Simulation summary

an extra Na atom in amorphous SiBCN with 8% H, Fermi level at mid-gap | DD-PBE0 on r²SCAN geometries (remark: not checked against measurements; the glass is a bond-switching model; the guest binds to a flaw of the glass in some cells) | minimum-energy charge state q: 1 e
an extra Li atom in amorphous ZnSnO3, Fermi level at mid-gap | HSE06 on r²SCAN geometries (remark: not checked against measurements; a learned potential made the glass) | minimum-energy charge state q: 1 e
an extra Cu atom in amorphous WO3, Fermi level at mid-gap | DD-PBE0 on r²SCAN geometries (remark: not checked against measurements; a learned potential made the glass) | minimum-energy charge state q: 2 e
extra Al atom in organosilicate glass (SiCOH) with CH2 as a quarter of its bridges, Fermi level at mid-gap | HSE06 on r²SCAN geometries (remark: not checked against measurements; the glass is a bond-switching model) | minimum-energy charge state q: 1 e
thallium interstitial in amorphous Si3N4, Fermi level at mid-gap | r2SCAN meta-GGA (remark: not checked against measurements; a learned potential made the glass; the guest binds to a flaw of the glass in some cells) | minimum-energy charge state q: 1 e
extra Ir atom in FSG dielectric (SiOF) (7% F), Fermi level at mid-gap | HSE06 on r²SCAN geometries (remark: not checked against measurements; the glass is a bond-switching model) | minimum-energy charge state q: 0.00 e
tin interstitial in amorphous Al2O3, Fermi level at mid-gap | DD-PBE0 on r²SCAN geometries (remark: not checked against measurements; a learned potential made the glass; this method may prefer other sites) | minimum-energy charge state q: 2 e
hexagonal SiC (P63mc), nitrogen on the carbon sublattice at the C core of a basal 30° Shockley partial, 4H polytype, Burgers vector 1/3⟨1-100⟩, line along ⟨11-20⟩, glide plane (0001), core structure: glide set, with its core atoms paired along the line, one defect per 12.3 Å of line | HSE06 on r²SCAN geometries (remark: not checked against measurements) | stable q (core site, EF − EV = Eg/2): 0.00 e | ground-state charge of the defect in bulk material away from the dislocation, EF at the middle of the band gap: 1 e | Fermi level above the bulk VBM at which the defect at the core changes between charge states +1 and 0: 0.66 eV | Fermi level above the bulk VBM at which the defect at the core changes between charge states 0 and -1: 1.75 eV
Sn_i in a-SiCN:H ([H] = 39 at.%), Fermi level at mid-gap | DD-PBE0 on r²SCAN geometries (remark: not checked against measurements; the glass is a bond-switching model; no lower charge was tried) | minimum-energy charge state q: 0.00 e
hexagonal GaN (P63mc), Cu interstitial at a threading edge dislocation, Burgers vector 1/3⟨11-20⟩, line along [0001], glide plane (1-100), core structure: 5/7 ring, one defect per 10.4 Å of line | HSE06 on r²SCAN geometries (remark: not checked against measurements) | thermodynamically stable defect charge state at the core, EF at 51% of the band gap above the VBM: 1 e | most stable charge state in the bulk with the Fermi level 51% of the way up the gap: 1 e | Fermi level above the bulk VBM at which the defect at the core changes between charge states +1 and 0: 1.65 eV | Fermi level above the bulk VBM at which the defect at the core changes between charge states 0 and -1: 2.14 eV
cubic GaAs (F-43m), Si substituting for Ga at the As core of a 90° Shockley partial, Burgers vector 1/6⟨112⟩, line along ⟨110⟩, glide plane (111), core structure: glide set, with the double-period reconstruction, one defect per 16.0 Å of line | HSE06 on r²SCAN geometries (remark: not checked against measurements) | stable q (core site, EF − EV = Eg/2): 1 e | ground-state charge of the defect in bulk material away from the dislocation, EF at the middle of the band gap: 1 e
cubic Si (Fd-3m), Te substituting for Si at the 90° Shockley partial, Burgers vector 1/6⟨112⟩, line along ⟨110⟩, glide plane (111), core structure: glide set, with the double-period reconstruction, one defect per 15.4 Å of line | HSE06 on r²SCAN geometries (remark: not checked against measurements) | stable q (core site, EF − EV = Eg/2): 1 e | ground-state charge of the defect in bulk material away from the dislocation, EF at the middle of the band gap: 2 e | Fermi level above the bulk VBM at which the defect at the core changes between charge states +2 and +1: 0.34 eV | Fermi level above the bulk VBM at which the defect at the core changes between charge states +1 and 0: 0.66 eV | ε(+2/+1) − E_VBM in the bulk: 0.76 eV | ε(+1/0) − E_VBM in the bulk: 1.03 eV
an extra Mg atom in hydrogenated amorphous silicon nitride (SiN:H) with 20% H, Fermi level at mid-gap | r²SCAN+rVV10 on r²SCAN geometries (remark: not checked against measurements; the glass is a bond-switching model; no lower charge was tried; the guest binds to a flaw of the glass in some cells) | minimum-energy charge state q: 0.00 e
an extra Li atom in amorphous MgSiO3, Fermi level at mid-gap | PBEsol on r²SCAN geometries (remark: not checked against measurements; a learned potential made the glass) | minimum-energy charge state q: 1 e
an extra Rh atom in amorphous SiO2, Fermi level at mid-gap | DD-PBE0 on r²SCAN geometries (remark: not checked against measurements; a learned potential made the glass) | minimum-energy charge state q: 1 e
aluminum interstitial in amorphous SiO2, Fermi level at mid-gap | PBEsol on r²SCAN geometries (remark: not checked against measurements; a learned potential made the glass) | minimum-energy charge state q: 1 e
an extra Ir atom in hydrogenated amorphous silicon nitride (SiN:H) with 20% H, Fermi level at mid-gap | PBEsol on r²SCAN geometries (remark: not checked against measurements; the glass is a bond-switching model; no lower charge was tried; this method may prefer other sites) | minimum-energy charge state q: -1 e
interstitial Li atom in low-density a-SiO2, Fermi level at mid-gap | r²SCAN+rVV10 on r²SCAN geometries (remark: not checked against measurements; the glass is a bond-switching model) | minimum-energy charge state q: 1 e
an extra Li atom in amorphous SnO2, Fermi level at mid-gap | DD-PBE0 on r²SCAN geometries (remark: not checked against measurements; a learned potential made the glass) | minimum-energy charge state q: 1 e
one additional Cu atom in normal-density a-SiO2 (bond-switching model), Fermi level at mid-gap | HSE06 on r²SCAN geometries (remark: not checked against measurements; the glass is a bond-switching model) | minimum-energy charge state q: 1 e
molybdenum interstitial in amorphous Zn2SiO4, Fermi level at mid-gap | PBEsol on r²SCAN geometries (remark: not checked against measurements; a learned potential made the glass; a higher charge may be more stable) | minimum-energy charge state q: 3 e
an extra Cu atom in amorphous SiOCN with 11% H, Fermi level at mid-gap | DD-PBE0 on r²SCAN geometries (remark: not checked against measurements; the glass is a bond-switching model) | minimum-energy charge state q: 1 e
lithium interstitial in amorphous Al3O3N, Fermi level at mid-gap | HSE06 on r²SCAN geometries (remark: not checked against measurements; a learned potential made the glass) | minimum-energy charge state q: 1 e
aluminum interstitial in amorphous MgAl2O4, Fermi level at mid-gap | PBEsol on r²SCAN geometries (remark: not checked against measurements; a learned potential made the glass) | minimum-energy charge state q: 3 e